First-principles data

Compound	Symmetry	Functional	Average electron effective mass [m0]
CdAg$_2$SiS$_3$Se	#8	LDA	0.14